Computed values

* CsPtNiF6 (Imma): PBE+U atomic volume 17 Å^3/atom
* GaAlO3 (R32): PET-OMAD-S (machine-learned potential) atomic volume 9 Å^3/atom